OH-terminated a-HfO2 (6.7 groups/nm²) with WCl5 dissociatively chemisorbed as WCl4* + Cl*, reaction WCl4* + H2 → WHCl3* + HCl, 1.19 nm² cell; r2SCAN+rVV10 (remark: one patch of a glass that a learned potential made); Bader charge of the reacting W atom at the transition state 2.31 e; Bader charge of the reacting Cl atom at the transition state -0.56 e
bare WC(0001), ending in W, reaction Ru(tmm)(CO)3 → Ru(tmm)(CO)2* + CO* (Ru(tmm)(CO)3 = tricarbonyl(trimethylenemethane)ruthenium), 0.88 nm² cell; r2SCAN+rVV10; Bader charge of the reacting W atom at the transition state 1.09 e; Bader charge of the reacting Ru atom at the transition state 0.32 e; Bader charge of the reacting C atom at the transition state 0.43 e